Within r²SCAN+U, nickel manganese fluoride (Ni$_{2}$MnF$_{6}$) (#162) is found to have an electron mass (in the ab plane) of 5.6 m_e and an electron mass (along c) of 3.4 m_e. Ac1 Hf1 O6 U1 (No. 163) was studied in r²SCAN+U, where its electron mass (in the ab plane) equals 4.7 m_e and its electron mass (along c) equals 42 m_e.